We ran DFT (r2SCAN) on monoclinic Ni3AgSn2Sb (nickel silver tin antimonide) in Cm (P = 4 GPa) and found that its density of states within about 0.2 eV of the Fermi level is 0.408 states/eV per atom.